Computed values

Formula  Symmetry  Case  Theory  Remark  Result
cubic BN  #216  V_N center, charge +1, atom: B with 3 N at 1.52 Å, 1.7 Å from the defect  r²SCAN ΔSCF  such values missed their lab check, which had only other elements  core-level B 1s binding-energy shift (relative to the perfect crystal) 0.22 eV; initial-state part of the B 1s shift (relative to the perfect crystal) 1.06 eV; final-state (screening) part of the B 1s shift (relative to the perfect crystal) -0.84 eV
alpha-quartz SiO2  #154  B_i center, charge +3, atom: B with 4 O at 1.50 to 1.51 Å, part of the defect  r²SCAN ΔSCF  such values missed their lab check, which had only other elements  core-level B 1s binding-energy shift (relative to B on Si's site at charge -1) 7.10 eV; initial-state part of the B 1s shift (relative to B on Si's site at charge -1) 7.48 eV; final-state (screening) part of the B 1s shift (relative to B on Si's site at charge -1) -0.38 eV
4H-SiC  -  B_C center, 4H polytype, charge -1, on the C site with 4 Si at 1.89 Å, atom: B with 4 Si at 1.91 Å, part of the defect  HSE06 ΔSCF on r²SCAN geometries  such values missed their lab check, which had only other elements  core-level B 1s binding-energy shift (relative to B on Si's site at charge -1) -4.02 eV